DFT results

moncheite (platinum ditelluride) by r²SCAN -> lattice parameter a 4.047 Å, cell parameter along the c axis 5.511 Å [lab value: a = 4, c = 5.19 Å (hexagonal)]
tetragonal Fe₃Pt₂Pd in No. 123 by GGA-PBEsol -> lattice parameter a 2.684 Å, cell parameter along the c axis 11.12 Å, ρ 13.77 g cm⁻³, mean nearest-neighbor separation 2.651 Å, minimum interatomic distance 2.649 Å
orthorhombic Cs₂Cu₂SSe in No. 38 by HSE -> lattice parameter a 5.234 Å, b lattice parameter 5.448 Å, cell parameter along the c axis 15.27 Å, ρ 3.843 g cm⁻³, mean nearest-neighbor separation 2.657 Å, minimum interatomic distance 2.159 Å
monoclinic Nb₇S₁₂ in No. 12 by r2SCAN+D3(BJ) -> lattice parameter a 5.747 Å, b lattice parameter 9.955 Å, cell parameter along the c axis 12.43 Å, ρ 4.893 g cm⁻³, mean nearest-neighbor separation 2.458 Å, β (conventional cell) 98.88 deg
2H β-CuCNS, point defect Ge_N, 1/8 substitution by r²SCAN -> lattice parameter a 3.778 Å, cell parameter along the c axis 11.13 Å, mean dopant–nearest-neighbour distance 1.703 Å, relative change in volume per atom 1.562 %
tetragonal BaMgGa in No. 129, point defect Ca_Mg, 1/8 substitution by r²SCAN -> lattice parameter a 4.825 Å, cell parameter along the c axis 8.052 Å, ⟨d⟩ from the doped site to its 4 NNs 3.029 Å, relative change in volume per atom 2.317 %
TlSn2Br5 in Fmmm, In substituting for Sn, 1 in 8 by r²SCAN -> lattice parameter a 11.95 Å, b lattice parameter 11.95 Å, cell parameter along the c axis 14.56 Å, ⟨d⟩ from the doped site to its 8 NNs 3.156 Å, relative change in volume per atom 0.335 %
pyrite-type palladium pernitride, point defect H_N, 1/32 substitution by r²SCAN -> lattice parameter a 5.001 Å, mean dopant–nearest-neighbour distance 1.036 Å
monoclinic La₂CoAg in No. 11 by r²SCAN -> lattice parameter a 5.837 Å, b lattice parameter 4.589 Å, cell parameter along the c axis 8.077 Å, ρ 7.257 g cm⁻³, mean nearest-neighbor separation 2.701 Å, β (conventional cell) 109.9 deg
rhombohedral FeGa in No. 166, point defect Ru_Fe (site 1 of 3), 1/13 substitution by r²SCAN -> lattice parameter a 12.52 Å, cell parameter along the c axis 7.772 Å, ⟨d⟩ from the doped site to its 12 NNs 2.590 Å, relative change in volume per atom 1.908 %
HfZrSnS₆, 2D slab by r²SCAN -> lattice parameter a 6.374 Å, thickness between the outermost atoms 2.893 Å
tetragonal Y₂Ni₄GaGe₃ in No. 115 by r²SCAN -> lattice parameter a 4.026 Å, cell parameter along the c axis 9.718 Å, ρ 7.381 g cm⁻³, mean nearest-neighbor separation 2.497 Å, mean interatomic distance between gallium and its 4 nearest neighbouring atoms 2.384 Å